{"compound": "vdW heterobilayer (top layer SnS2, bottom layer ZrS2, 0° twist, AbC AbC stacking)", "system": "stacking listed bottom to top, anions in uppercase, layers strained to a common in-plane lattice constant", "method": "optB86b-vdW", "remark": "not checked against measurements", "potential step ΔV (upper minus lower vacuum) [mV]": -30.1, "rigid-layer shear (C) mode frequency [cm⁻¹]": 20.3, "rigid-layer breathing mode frequency [cm⁻¹]": 36.9}
{"compound": "bilayer van der Waals heterostructure of ZrSe2 on GaSe with parallel AbbA CaB stacking", "system": "stacking listed bottom to top, anions in uppercase, layers strained to a common in-plane lattice constant", "method": "HSE06-D3(BJ) on r2SCAN+rVV10 geometries", "remark": "not checked against measurements", "potential step ΔV (upper minus lower vacuum) [mV]": 27.4}
{"compound": "bilayer of WSSe (S-W-Se from the bottom) on WSe2 midway between AbA BcB and AbA CaC stacking", "system": "stacking listed bottom to top, anions in uppercase, layers strained to a common in-plane lattice constant", "method": "rev-vdW-DF2", "remark": "not checked against measurements", "potential step ΔV (upper minus lower vacuum) [mV]": 636.7}
{"compound": "5-layer stack of WSe2 in AbA BcB CbC BaB AbA stacking", "system": "registry given bottom first, anions in caps", "method": "HSE06-D3(BJ) on r2SCAN+rVV10 geometries", "remark": "not checked against measurements", "potential step ΔV (upper minus lower vacuum) [mV]": -90.8, "out-of-plane 2D polarization (positive upward) [pC/m]": -0.804}
{"compound": "bilayer of α-In2Se3-type Ga2S3 (fourfold side down) in AbBcA BcCaB stacking", "system": "registry given bottom first, anions in caps", "method": "HSE06-D3(BJ) on r2SCAN+rVV10 geometries", "remark": "not checked against measurements", "potential step ΔV (upper minus lower vacuum) [mV]": -3302.7}
{"compound": "bilayer of MoSSe (Se-Mo-S from the bottom) on MoSe2 midway between AbA BaB and AbA CbC stacking", "system": "stacking listed bottom to top, anions in uppercase, layers strained to a common in-plane lattice constant", "method": "optB86b-vdW", "remark": "not checked against measurements", "potential step ΔV (upper minus lower vacuum) [mV]": -739.6}
{"compound": "an antiparallel bilayer of Bi2Se3 on InSe in AbbA CbAcB stacking", "system": "sites lettered from the bottom, anions in capitals, strained to a common lattice", "method": "optB86b-vdW", "remark": "not checked against measurements", "potential step ΔV (upper minus lower vacuum) [mV]": -2.0, "rigid-layer shear (C) mode frequency [cm⁻¹]": 14.3, "rigid-layer breathing mode frequency [cm⁻¹]": 20.9}
{"compound": "5-layer stack of WS2 in AbA BcB CaC BcB CaC stacking", "system": "registry given bottom first, anions in caps", "method": "HSE06-D3(BJ) on r2SCAN+rVV10 geometries", "remark": "not checked against measurements", "potential step ΔV (upper minus lower vacuum) [mV]": -96.7, "out-of-plane 2D polarization (positive upward) [pC/m]": -0.856}
{"compound": "a bilayer of MoSSe (S-Mo-Se from the bottom) on WSe2 midway between AbA BaB and AbA CbC stacking", "system": "sites lettered from the bottom, anions in capitals, strained to a common lattice", "method": "rev-vdW-DF2", "remark": "not checked against measurements", "potential step ΔV (upper minus lower vacuum) [mV]": 602.2}
{"compound": "antiparallel bilayer of PtS2 on HfS2 in AbC CbA stacking", "system": "stacking listed bottom to top, anions in uppercase, layers strained to a common in-plane lattice constant", "method": "HSE06-D3(BJ) on r2SCAN+rVV10 geometries", "remark": "not checked against measurements", "potential step ΔV (upper minus lower vacuum) [mV]": 74.8}
{"compound": "Janus H-MoSTe monolayer (S-Mo-Te, Te facing up) on a single MoSe2 layer in AbA BaB registry", "system": "stacking listed bottom to top, anions in uppercase, layers strained to a common in-plane lattice constant", "method": "HSE06-D3(BJ) on r2SCAN+rVV10 geometries", "remark": "not checked against measurements", "potential step ΔV (upper minus lower vacuum) [mV]": 1541.6}
{"compound": "bilayer of WSSe (Se-W-S from the bottom) on MoSSe (Se-Mo-S from the bottom) midway between AbA BcB and AbA CaC stacking", "system": "stacking listed bottom to top, anions in uppercase, layers strained to a common in-plane lattice constant", "method": "HSE06-D3(BJ) on r2SCAN+rVV10 geometries", "remark": "not checked against measurements", "potential step ΔV (upper minus lower vacuum) [mV]": -1449.5}
{"compound": "bilayer MoSi2N4 in the parallel AbBcBbA BcCaCcB configuration", "system": "registry given bottom first, anions in caps", "method": "HSE06-D3(BJ) on r2SCAN+rVV10 geometries", "remark": "not checked against measurements", "potential step ΔV (upper minus lower vacuum) [mV]": 125.6}
{"compound": "a stack of α-In2Se3-type In2S3 (fourfold side up), α-In2Se3-type In2S3 (fourfold side up) and α-In2Se3-type In2S3 (fourfold side down) (bottom to top) in AcBbA BaCcB CaAbC stacking", "system": "sites lettered from the bottom, anions in capitals", "method": "HSE06-D3(BJ) on r2SCAN+rVV10 geometries", "remark": "not checked against measurements; rough, as the gap is nearly or fully closed", "potential step ΔV (upper minus lower vacuum) [mV]": 1774.6, "out-of-plane 2D polarization (positive upward) [pC/m]": 15.713}
{"compound": "a bilayer of WSSe (S-W-Se from the bottom) in AbA AbA stacking", "system": "sites lettered from the bottom, anions in capitals", "method": "HSE06-D3(BJ) on r2SCAN+rVV10 geometries", "remark": "not checked against measurements", "potential step ΔV (upper minus lower vacuum) [mV]": 1464.6}
{"compound": "parallel bilayer of SnSe2 on ZrSe2 midway between AbC AbC and AbC BcA stacking", "system": "stacking listed bottom to top, anions in uppercase, layers strained to a common in-plane lattice constant", "method": "optB86b-vdW", "remark": "not checked against measurements", "potential step ΔV (upper minus lower vacuum) [mV]": -17.1}
{"compound": "a parallel bilayer of H-WTe2 on H-MoTe2 in AbA BcB stacking", "system": "sites lettered from the bottom, anions in capitals, strained to a common lattice", "method": "HSE06-D3(BJ) on r2SCAN+rVV10 geometries", "remark": "not checked against measurements", "potential step ΔV (upper minus lower vacuum) [mV]": -20.5}
{"compound": "7L-MoS2 in the AbA/BcB/CaC/AbA/BcB/CaC/AbA stacking configuration", "system": "registry given bottom first, anions in caps", "method": "HSE06-D3(BJ) on r2SCAN+rVV10 geometries", "remark": "not checked against measurements", "potential step ΔV (upper minus lower vacuum) [mV]": -308.7, "out-of-plane 2D polarization (positive upward) [pC/m]": -2.733}
{"compound": "bilayer of α-In2Se3 (fourfold side down) in AbBcA CaAbC stacking", "system": "registry given bottom first, anions in caps", "method": "HSE06-D3(BJ) on r2SCAN+rVV10 geometries", "remark": "not checked against measurements; a layer's own planes slip at some shifts, so it may keep its form only by symmetry", "potential step ΔV (upper minus lower vacuum) [mV]": -2778.9}
{"compound": "parallel bilayer of HfS2 on ZrS2 in AbC CaB stacking", "system": "stacking listed bottom to top, anions in uppercase, layers strained to a common in-plane lattice constant", "method": "rev-vdW-DF2", "remark": "not checked against measurements", "potential step ΔV (upper minus lower vacuum) [mV]": 39.3}
{"compound": "a parallel bilayer of PtS2 on H-MoTe2 in AbA BcA stacking", "system": "sites lettered from the bottom, anions in capitals, strained to a common lattice", "method": "rev-vdW-DF2", "remark": "not checked against measurements", "potential step ΔV (upper minus lower vacuum) [mV]": -481.1, "rigid-layer shear (C) mode frequency [cm⁻¹]": 21.6, "rigid-layer breathing mode frequency [cm⁻¹]": 28.2}
{"compound": "an antiparallel bilayer of GaS on H-MoTe2 in AbA AccA stacking", "system": "sites lettered from the bottom, anions in capitals, strained to a common lattice", "method": "rev-vdW-DF2", "remark": "not checked against measurements", "potential step ΔV (upper minus lower vacuum) [mV]": 7.7}
{"compound": "bilayer of H-MoSTe (S-Mo-Te from the bottom) on WSe2 midway between AbA BcB and AbA CaC stacking", "system": "stacking listed bottom to top, anions in uppercase, layers strained to a common in-plane lattice constant", "method": "rev-vdW-DF2", "remark": "not checked against measurements", "potential step ΔV (upper minus lower vacuum) [mV]": 1332.5}
{"compound": "AbbA BcA-stacked parallel SnSe2-on-GaSe heterobilayer", "system": "stacking listed bottom to top, anions in uppercase, layers strained to a common in-plane lattice constant", "method": "rev-vdW-DF2", "remark": "not checked against measurements", "potential step ΔV (upper minus lower vacuum) [mV]": -106.2, "rigid-layer shear (C) mode frequency [cm⁻¹]": 13.8, "rigid-layer breathing mode frequency [cm⁻¹]": 26.0}